With MS-B86bl, we obtain for ZnNi5 (space group P6/mmm) a magnetic moment of 0.45 μB per atom.